{"formula": "Ba₂Pd₆BAs", "sg": "C2/m", "case": "neutral interstitial H, 30 atoms per supercell", "xc": "LDA", "near-Fermi-level density of states (DOS, window half-width ≈ 0.4 eV) [states/eV per atom]": 0.490}